According to revPBE, LuAuGe in P63mc (at 4 GPa) (remark: doubtful) has a density of electronic states g(E) within roughly 0.2 eV on either side of the Fermi level of 0.137 states/eV per atom.
According to DFT (LDA), Cu3SbTe4 in P-43m has a density of electronic states g(E) within roughly 0.2 eV on either side of the Fermi level of 0.510 states/eV per atom, a GH of 22.75 GPa, a Hill Young's modulus EH of 60.53 GPa, an elastic tensor component C11 of 87.76 GPa, an elastic tensor component C12 of 45.32 GPa and an elastic tensor component C44 of 23.83 GPa.